Calculated properties

r2SCAN+rVV10 gives MgB7(001) (Imma) on top of InN(10-10) (P6_3mc) an interfacial work of separation of 3.65 J m⁻², a shortest interfacial contact distance of 1.47 Å and a potential step due to the interface dipole of 0.0958 eV.
r2SCAN+rVV10 gives P21/c MoO2(100) on R-3m PtCoO2(0001) an interfacial work of separation of 3.73 J m⁻², a shortest interfacial contact distance of 1.99 Å and a work function of the film minus that of the substrate of -0.945 eV.
r2SCAN+rVV10 predicts that Ni3Sn4(100) (C2/m) on top of YScO3(100) (Pnma) has a shortest interfacial contact distance of 1.85 Å and a potential step due to the interface dipole of 0.812 eV.
r2SCAN+rVV10 predicts that Bi4Si3O12(110) (I-43d) on top of HfO2(100) (P4_2/nmc) has an interfacial work of separation of 1.32 J m⁻², a shortest interfacial contact distance of 2.09 Å and a potential step due to the interface dipole of 0.133 eV.
r2SCAN+rVV10 predicts that P6422 TaSi2(10-10) on I4/mmm CaO2(001) (remark: this method failed a lab check: work of separation) has an interfacial work of separation of 6.67 J m⁻².
r2SCAN+rVV10 gives Ti(0001) (P6_3/mmc) on top of ScAs(100) (Fm-3m), lattice match 2 an interfacial work of separation of 2.83 J m⁻², a shortest interfacial contact distance of 2.62 Å and a work function of the film minus that of the substrate of 0.323 eV.
DFT (r2SCAN) predicts that Zr2GeTe (R3m, rhombohedral) (remark: the crystal is unstable) has an energy released on reaction with solid magnesium of 1.18 eV per Mg atom.
r2SCAN with HSE06 band edges predicts that a film of Au on Si(111) has a Schottky barrier height for electrons of 0.796 eV and a Schottky barrier height for holes of 0.323 eV. Measurements on Au on Si find a Schottky barrier for electrons of 0.8 eV (300 K, chemically prepared surface, C-V) and a Schottky barrier for holes of 0.34 eV (p-type, measured by cooling to 210 K).
r2SCAN+rVV10 predicts that La2Hf2O7(110) (Fd-3m) on top of AlP(110) (F-43m) has an interfacial work of separation of 1.18 J m⁻², a shortest interfacial contact distance of 1.78 Å and a potential step due to the interface dipole of -1.77 eV.
r2SCAN+rVV10 with HSE06 band edges gives a CsPbCl3(100) (Pm-3m)/SrTiO3(100) (Pm-3m) heterostructure a barrier height for holes going from the film to the substrate of 2.51 eV and a barrier height for electrons going from the substrate to the film of 0.722 eV.
r2SCAN+rVV10 with HSE06 band edges gives a film of Bi2Ir2O7(100) (Fd-3m) on Ag2BaSnSe4(001) (I222) (remark: this method failed a lab check: a barrier's change between two metals on one substrate) a Schottky barrier height for electrons of 0.778 eV and a Schottky barrier height for holes of 0.0947 eV.
r2SCAN+rVV10 predicts that Ba2ZnN2(110) (I4/mmm) on top of Cu2O(110) (Pn-3m) has an interfacial work of separation of 1.87 J m⁻², a shortest interfacial contact distance of 1.86 Å and a potential step due to the interface dipole of -1.53 eV.
r2SCAN+rVV10 with HSE06 band edges gives P-6m2 MoP(10-10) on Ia-3 Sc2O3(100) (remark: this method failed a lab check: a barrier's change between two metals on one substrate) a Schottky barrier height for electrons of 1.98 eV and a Schottky barrier height for holes of 3.70 eV.
r2SCAN with HSE06 band edges gives the interface between Os3Mg and ZrO2 (remark: a learned potential made the glass; doubtful) a Schottky barrier height for holes of 4.14 eV.
r2SCAN+rVV10 predicts that RbSmO2(0001) (R-3m) on top of Ag2GeS3(100) (Cmc2_1) has an interfacial work of separation of 0.297 J m⁻², a shortest interfacial contact distance of 3.43 Å and a potential step due to the interface dipole of -2.69 eV.
r2SCAN+rVV10 predicts that TiPtGe(110) (F-43m) on top of CuGaS2(110) (I-42d) has an interfacial work of separation of 1.77 J m⁻², a shortest interfacial contact distance of 2.38 Å and a potential step due to the interface dipole of -0.735 eV.
r2SCAN+rVV10 with HSE06 band edges gives P21/m TiS3(001) on R-3c Al2O3(0001), fit 4 a barrier height for holes going from the film to the substrate of 0.999 eV and a barrier height for electrons going from the substrate to the film of -6.11 eV.
r2SCAN+rVV10 with HSE06 band edges predicts that a GaP(110) (F-43m)/SrMg2As2(0001) (P-3m1) heterostructure has a barrier height for holes going from the film to the substrate of -0.0645 eV and a barrier height for electrons going from the substrate to the film of 0.290 eV.
HSE06 with r2SCAN's spin-orbit shift predicts that a Mg(OH)2/WTeS heterobilayer has a computed bandgap of the bottom layer of 1.65 eV and a computed bandgap of the top layer of 4.69 eV.
r2SCAN+rVV10 predicts that Dy(10-10) (P6_3/mmc) on top of AlB2(0001) (P6/mmm), lattice match 2 has an interfacial work of separation of 4.10 J m⁻², a shortest interfacial contact distance of 2.42 Å and a work function of the film minus that of the substrate of -2.59 eV.
r2SCAN+rVV10 gives Zr2Si(101) (I4/mcm) on top of Ti(0001) (P6_3/mmc) an interfacial work of separation of 3.71 J m⁻², a shortest interfacial contact distance of 2.52 Å and a work function of the film minus that of the substrate of -1.35 eV.
r2SCAN+rVV10 gives CoSi2(111) (Fm-3m) on top of TlBr(110) (Pm-3m) (remark: this method failed a lab check: work of separation) an interfacial work of separation of 0.514 J m⁻².
r2SCAN+rVV10 predicts that TiN(100) (Fm-3m) on top of SrAs(10-10) (P-62m) has a shortest interfacial contact distance of 2.66 Å and a potential step due to the interface dipole of 0.142 eV.
r2SCAN+rVV10 gives MoO2(010) (P2_1/c) on top of TiIr3(111) (Pm-3m) an interfacial work of separation of 2.81 J m⁻², a shortest interfacial contact distance of 1.87 Å and a work function of the film minus that of the substrate of 1.07 eV.